Computed values

With GGA-PBEsol, we obtain for the Mn-Ni compound MnNi (Amm2, #38) a cell parameter a of 4.011 Å, a b of 2.508 Å, a unit-cell parameter c of 4.268 Å, a crystallographic density Dx of 8.791 g cm⁻³, an average nearest-neighbor distance of 2.462 Å and a minimum distance from Mn to its nearest neighbors of 2.462 Å.